DFT results

Ti₂AlC in P6₃/mmc, helium trapped by the aluminum vacancy
functional: r²SCAN+rVV10 on rescaled r²SCAN geometries
remark: not checked against measurements
log10 of the vacancies per host atom needed to trap half of the He (100 °C): -25.7
log10 of the vacancies per host atom needed to trap half of the He (400 °C): -14.6
log10 of the vacancies per host atom needed to trap half of the He (800 °C): -9.5

rhodium monosilicide (RhSi) in Pnma, helium trapped by the silicon vacancy
functional: RPBE on rescaled r²SCAN geometries
remark: not checked against measurements
log10 of the vacancies per host atom needed to trap half of the He (100 °C): -31.9
log10 of the vacancies per host atom needed to trap half of the He (400 °C): -18.1
log10 of the vacancies per host atom needed to trap half of the He (800 °C): -11.8

elemental tantalum (Ta) in Im3̄m, He bound to a monovacancy
functional: r2SCAN
remark: not checked against measurements
log10 of the vacancies per host atom needed to trap half of the He (100 °C): -20.5
log10 of the vacancies per host atom needed to trap half of the He (400 °C): -11.4
log10 of the vacancies per host atom needed to trap half of the He (800 °C): -7.2

zirconium(III) nitride (ZrN) in Fm3̄m, helium trapped by the zirconium vacancy
functional: RPBE on rescaled r²SCAN geometries
remark: not checked against measurements
log10 of the vacancies per host atom needed to trap half of the He (100 °C): -45.6
log10 of the vacancies per host atom needed to trap half of the He (400 °C): -25.5
log10 of the vacancies per host atom needed to trap half of the He (800 °C): -16.2